DFT results

* V-substituted 2H-WS2 (P63/mmc, 3.12% of W replaced, N_V = 5.7×10²⁰ cm⁻³), bulk layered crystal, periodic array of neutral dopants, at the undoped r2SCAN+rVV10 lattice, no spin-orbit coupling: HSE06 on r2SCAN+rVV10 geometries (remark: this method missed its lab check) calculated change in the band gap on doping (between the host-like band edges) -0.094 eV
* Ti-substituted α-Ga2O3 (R-3c) ([Ti] = 1.3×10²¹ cm⁻³, 3.12% of Ga sites), periodic array of neutral dopants, at the undoped r2SCAN lattice, site symmetry 1, no spin-orbit coupling: TASK on r2SCAN geometries (remark: the same calculation in HSE06 missed its lab check; another form is close in energy, and other methods may prefer it; other states lie between the host-like edges) calculated change in the band gap on doping (between the host-like band edges) 0.119 eV
* 2H-WSe2 (P63/mmc) with a substitutional Ru_W density of 6.7×10²⁰ cm⁻³ (4.17% of the W sublattice), bulk layered crystal, periodic array of neutral dopants, at the undoped r2SCAN+rVV10 lattice, site symmetry mm2, no spin-orbit coupling: HSE06 on r2SCAN+rVV10 geometries (remark: not checked against measurements; another form is close in energy, and other methods may prefer it; other states lie between the host-like edges) calculated change in the band gap on doping (between the host-like band edges) 0.060 eV, calculated gap between the doped cell's filled and empty bands (at the sampled k-points) 0.835 eV
* BAs (F-43m) with a substitutional cadmium concentration of 1.1×10²¹ cm⁻³ (3.12% of the boron sublattice), periodic array of neutral dopants, at the undoped r2SCAN lattice, no spin-orbit coupling: TASK on r2SCAN geometries (remark: the same calculation in HSE06 missed its lab check) calculated change in the band gap on doping (between the host-like band edges) -0.297 eV
* InAlP2 (space group P-4m2) with 12.5% of the Al atoms replaced by Be (1.4×10²¹ cm⁻³), ordered alloy, periodic array of neutral dopants, at the undoped r2SCAN lattice, no spin-orbit coupling: TASK on r2SCAN geometries (remark: the same calculation in HSE06 missed its lab check; the band edge that is followed isn't the host's outermost in this method) calculated change in the band gap on doping (between the host-like band edges) -0.009 eV
* Si (Fd-3m) with N on 0.463% of the Si sites (2.3×10²⁰ cm⁻³), periodic array of neutral dopants, at the undoped r2SCAN lattice, site symmetry 3m, no spin-orbit coupling: TASK on r2SCAN geometries (remark: not checked against measurements; another form is close in energy, and other methods may prefer it; other states lie between the host-like edges) calculated change in the band gap on doping (between the host-like band edges) 0.004 eV
* Ce-doped Zn2SnO4 (P4122) with 6.25% of the Sn sites substituted (7.7×10²⁰ cm⁻³), periodic array of neutral dopants, at the undoped r2SCAN lattice, no spin-orbit coupling: r²SCAN (remark: the same calculation in HSE06 missed its lab check) calculated change in the band gap on doping (between the host-like band edges) 0.099 eV
* Br_Se-doped wurtzite CdSe (P63mc, 6.25% of Se sites, 1.1×10²¹ cm⁻³), periodic array of neutral dopants, at the undoped r2SCAN+rVV10 lattice, no spin-orbit coupling: LAK on r2SCAN geometries (remark: the same calculation in HSE06 missed its lab check) calculated change in the band gap on doping (between the host-like band edges) -0.065 eV
* Zn2SnO4 (P4122), with 12.5% of Sn replaced by Si (1.5 × 10^21 cm^-3), periodic array of neutral dopants, at the undoped r2SCAN lattice, no spin-orbit coupling: HSE06 on r2SCAN geometries (remark: this method missed its lab check; other states lie between the host-like edges) calculated change in the band gap on doping (between the host-like band edges) -0.012 eV
* c-Ge (Fd-3m) at a substitutional Ti doping level of 6.8×10²⁰ cm⁻³ (atomic fraction 1.56%), periodic array of neutral dopants, at the undoped r2SCAN lattice, no spin-orbit coupling, conduction band edge taken at L: r²SCAN (remark: the same calculation in HSE06 missed its lab check; other states lie between the host-like edges; the band edge that is followed isn't the host's outermost in this method) calculated change in the band gap on doping (between the host-like band edges) 0.234 eV
* InP (F-43m) with Ga on 6.25% of the In sites (1.2×10²¹ cm⁻³), periodic array of neutral dopants, at the undoped r2SCAN+rVV10 lattice, no spin-orbit coupling: LAK on r2SCAN geometries (remark: the same calculation in HSE06 missed its lab check) calculated change in the band gap on doping (between the host-like band edges) -0.047 eV
* cubic SrTiO3 (Pm-3m) with Sn on 3.7% of the Ti sites (6.2×10²⁰ cm⁻³), periodic array of neutral dopants, at the undoped r2SCAN lattice, no spin-orbit coupling: TASK on r2SCAN geometries (remark: the same calculation in HSE06 missed its lab check; forms that distort the whole host were lower) calculated change in the band gap on doping (between the host-like band edges) 0.040 eV
* BAs (F-43m) with a substitutional tin concentration of 2.3×10²¹ cm⁻³ (6.25% of the boron sublattice), periodic array of neutral dopants, at the undoped r2SCAN lattice, no spin-orbit coupling: HSE06 on r2SCAN geometries (remark: this method missed its lab check) calculated change in the band gap on doping (between the host-like band edges) -0.278 eV
* V-doped 3C-SiC (F-43m) with 6.25% of the Si sites substituted (3.0×10²¹ cm⁻³), periodic array of neutral dopants, at the undoped r2SCAN lattice, site symmetry -42m, no spin-orbit coupling: HSE06 on r2SCAN geometries (remark: not checked against measurements; another form is close in energy, and other methods may prefer it; other states lie between the host-like edges) calculated change in the band gap on doping (between the host-like band edges) 0.230 eV, calculated gap between the doped cell's filled and empty bands (at the sampled k-points) 1.719 eV
* heavily phosphorus-doped ZnO (P63mc, 6.25% of the zinc replaced, 2.6×10²¹ dopant atoms/cm³), periodic array of neutral dopants, at the undoped r2SCAN lattice, site symmetry m, no spin-orbit coupling: r²SCAN (remark: the same calculation in HSE06 missed its lab check) calculated change in the band gap on doping (between the host-like band edges) 0.599 eV
* rutile GeO2 (P42/mnm) with Ti on 4.17% of the Ge sites (1.5×10²¹ cm⁻³), periodic array of neutral dopants, at the undoped r2SCAN lattice, no spin-orbit coupling: r²SCAN (remark: the same calculation in HSE06 missed its lab check) calculated change in the band gap on doping (between the host-like band edges) 0.185 eV
* InGaZnO4:Ta (R3m) at a doping concentration of 4.9×10²⁰ cm⁻³ (4% of Ga replaced), crystal with Ga and Zn in separate layers, periodic array of neutral dopants, at the undoped r2SCAN lattice, no spin-orbit coupling: LAK on r2SCAN geometries (remark: the same calculation in HSE06 missed its lab check) calculated change in the band gap on doping (between the host-like band edges) 0.000 eV
* 2H-MoS2 (P63/mmc) with Zr on 2% of the Mo sites (3.7×10²⁰ cm⁻³), bulk layered crystal, periodic array of neutral dopants, at the undoped r2SCAN+rVV10 lattice, no spin-orbit coupling: r2SCAN on r2SCAN+rVV10 geometries (remark: not checked against measurements; its carriers just fill a band of the ordered array, and might be free in a random alloy) calculated change in the band gap on doping (between the host-like band edges) -0.061 eV
* SnO2 (P42/mnm) doped on the Sn site at an atomic ratio V/(V+Sn) of 4.17% (1.1×10²¹ cm⁻³), periodic array of neutral dopants, at the undoped r2SCAN lattice, no spin-orbit coupling: TASK on r2SCAN geometries (remark: not checked against measurements; other states lie between the host-like edges) calculated change in the band gap on doping (between the host-like band edges) 0.077 eV
* BP (space group F-43m) doped with 6.7×10²⁰ cm⁻³ Te occupying 1.56% of the P sublattice, periodic array of neutral dopants, at the undoped r2SCAN lattice, no spin-orbit coupling: TASK on r2SCAN geometries (remark: the same calculation in HSE06 missed its lab check) calculated change in the band gap on doping (between the host-like band edges) -0.036 eV
* AlSb (F-43m) with Cd on 3.12% of the Al sites (5.4×10²⁰ cm⁻³), periodic array of neutral dopants, at the undoped r2SCAN+rVV10 lattice, no spin-orbit coupling: r²SCAN (remark: the same calculation in HSE06 missed its lab check) calculated change in the band gap on doping (between the host-like band edges) -0.059 eV
* 2H-MoTe2 (P63/mmc) with a substitutional Re_Mo density of 2.6×10²⁰ cm⁻³ (2% of the Mo sublattice), bulk layered crystal, periodic array of neutral dopants, at the undoped r2SCAN+rVV10 lattice, site symmetry mm2, no spin-orbit coupling: LAK on r2SCAN+rVV10 geometries (remark: not checked against measurements; another form is close in energy, and other methods may prefer it; other states lie between the host-like edges) calculated change in the band gap on doping (between the host-like band edges) 0.009 eV
* Si3Ge (P-4m2) doped with aluminum to 1.9×10²⁰ cm⁻³ (0.521% of the silicon sites), ordered alloy, periodic array of neutral dopants, site beside 2 Si and 2 Ge, at the undoped r2SCAN lattice, site symmetry mm2, no spin-orbit coupling: LAK on r2SCAN geometries (remark: the same calculation in HSE06 missed its lab check; another form is close in energy, and other methods may prefer it) calculated change in the band gap on doping (between the host-like band edges) -0.035 eV
* orthorhombic MgZnO2 (Pmc2₁) doped with Zr at 3.12% of the Mg sites, i.e. 6.6×10²⁰ Zr per cm³, ordered alloy, periodic array of neutral dopants, at the undoped r2SCAN lattice, no spin-orbit coupling: TASK on r2SCAN geometries (remark: the same calculation in HSE06 missed its lab check) calculated change in the band gap on doping (between the host-like band edges) -0.143 eV